crystal, space group, system, functional, remark, "minimum eigenvalue of the elastic dipole tensor P(q = +1), electron chemical potential at the VBM (positive for a defect that expands the host) [eV]", median eigenvalue of P_ij for q = +1 and E_F = E_v (positive = lattice expansion) [eV], largest principal value of the elastic dipole tensor in charge state +1 with the Fermi level at the VBM (positive for lattice expansion) [eV]
monoclinic HfO2, P21/c, "F on O's site next to In on Hf's site, in its lowest form at each charge", HSEsol, the supercell may bias an open shell's anisotropy; not checked against measurements, 1.3, 4.7, 5.6
4H-SiC, P63mc, "vanadium (V, which isn't a vacancy) on Si's site next to interstitial H, in its lowest form at each charge", DD-r2SCAN, not checked against measurements, 4.2, 13.5, 14.2